Computed values

Q: What does DFT-r2SCAN give for Sc4GeS2 (space group Cmcm, #63)?
A: The elongation of the equilibrium crystal habit is 1.1, the ECS flatness is 1.031, the fraction of the Wulff shape covered by the predominant {hkl} family is 49 %, the Wulff-averaged surface energy is 1.02 J m-2, the formation energy of a 5-nanometer particle is -1.373 eV atom⁻¹ and the equilibrium morphology sphericity is 0.91.

Task: estimate the DFT-r2SCAN result for YPaRe4 (space group P-3m1, #164).
Answer: elongation of the equilibrium crystal habit 1, ECS flatness 1.014, fraction of the Wulff shape covered by the predominant {hkl} family 19 %, Wulff-averaged surface energy 2.39 J m-2, formation energy of a 5-nanometer particle 0.144 eV atom⁻¹ and equilibrium morphology sphericity 0.97

Q: What does r2SCAN+rVV10 give for Hf3Zn2Ga10Al (space group P4mm, #99)?
A: The elongation of the equilibrium crystal habit is 1, the ECS flatness is 1.23, the Wulff-averaged surface energy is 1.11 J m-2, the formation energy of a 5-nanometer particle is -0.109 eV atom⁻¹, the equilibrium morphology sphericity is 0.92 and the {001} Wulff area fraction is 18.4 %.

Q: What does DFT-r2SCAN give for CrB-type NbB?
A: The elongation of the equilibrium crystal habit is 1.02, the ECS flatness is 1.057, the fraction of the Wulff shape covered by the predominant {hkl} family is 39 %, the Wulff-averaged surface energy is 3.31 J m-2, the formation energy of a 5-nanometer particle is -0.552 eV atom⁻¹ and the equilibrium morphology sphericity is 0.95.

Task: estimate the DFT-r2SCAN result for Ni3Zn (space group I4/mmm, #139).
Answer: elongation of the equilibrium crystal habit 1, ECS flatness 1, Wulff-averaged surface energy 1.92 J m-2, formation energy of a 5-nanometer particle 0.065 eV atom⁻¹, equilibrium morphology sphericity 0.92 and {001} Wulff area fraction 5.2 %

Q: What does DFT-r2SCAN give for Zr3SnO8 (space group P-43m)?
A: The elongation of the equilibrium crystal habit is 1, the ECS flatness is 1, the fraction of the Wulff shape covered by the predominant {hkl} family is 57 %, the Wulff-averaged surface energy is 1.35 J m-2, the formation energy of a 5-nanometer particle is -3.105 eV atom⁻¹ and the equilibrium morphology sphericity is 0.944.

Task: estimate the DFT-r2SCAN result for K2NiF4-type Ba2PbO4.
Answer: elongation of the equilibrium crystal habit 1, ECS flatness 1.1, fraction of the Wulff shape covered by the predominant {hkl} family 34 %, Wulff-averaged surface energy 0.74 J m-2, formation energy of a 5-nanometer particle -2.106 eV atom⁻¹ and equilibrium morphology sphericity 0.90

Task: estimate the r2SCAN+rVV10 result for Sr2CuZn2 (space group C2/m, #12).
Answer: elongation of the equilibrium crystal habit 1.12, ECS flatness 1.07, fraction of the Wulff shape covered by the predominant {hkl} family 18 %, Wulff-averaged surface energy 0.708 J m-2, formation energy of a 5-nanometer particle 0.010 eV atom⁻¹ and equilibrium morphology sphericity 0.93

Task: estimate the DFT-r2SCAN result for ZrMoGe (space group Pnma).
Answer: elongation of the equilibrium crystal habit 1.06, ECS flatness 1, fraction of the Wulff shape covered by the predominant {hkl} family 28 %, Wulff-averaged surface energy 2.11 J m-2, formation energy of a 5-nanometer particle -0.358 eV atom⁻¹ and equilibrium morphology sphericity 0.95

Task: estimate the DFT-r2SCAN result for BiMg2O2(PO4) (space group Cmcm, #63).
Answer: elongation of the equilibrium crystal habit 1.219, ECS flatness 1.03, fraction of the Wulff shape covered by the predominant {hkl} family 60 %, Wulff-averaged surface energy 0.90 J m-2, formation energy of a 5-nanometer particle -2.404 eV atom⁻¹ and equilibrium morphology sphericity 0.91

Q: What does DFT-r2SCAN give for Ta2Nb3C4 (space group C2/m, #12)?
A: The elongation of the equilibrium crystal habit is 1.05, the ECS flatness is 1.043, the fraction of the Wulff shape covered by the predominant {hkl} family is 66 %, the Wulff-averaged surface energy is 2.00 J m-2, the formation energy of a 5-nanometer particle is -0.450 eV atom⁻¹ and the equilibrium morphology sphericity is 0.83.

Q: What does r2SCAN+rVV10 give for Li2BaS2 (space group I4/mmm)?
A: The elongation of the equilibrium crystal habit is 1, the ECS flatness is 1.18, the Wulff-averaged surface energy is 0.622 J m-2, the formation energy of a 5-nanometer particle is -1.767 eV atom⁻¹ and the equilibrium morphology sphericity is 0.89.